- V7Cr (I4/mmm): LDA (VWN) DOS within ~0.4 eV of EF 1.536 states/eV per atom
- BaSrAg2Sn12 (I4/mmm): PBEsol heat of formation -0.20 eV/atom